1. Co1 Si3 Tb1 (1 1 0) surface in I4mm, spin polarization neglected: DFT (r2SCAN) surface energy σ 1.54 J/m2
2. Al7 N8 Sc1 (0 1 0) surface in Cm: DFT (r2SCAN) surface energy σ 3.23 J/m2
3. Cu2ZnSnTe2Se2 in P1, (110) surface: r2SCAN+rVV10 surface energy σ 0.56 J/m2
4. Ge1 Pb3 S4 (1 0 0) surface in Pmn2₁: r2SCAN+rVV10 surface energy σ 0.33 J/m2